HSE06@PBE gives a sheet of AlSe a calculated band gap of 2.69 eV.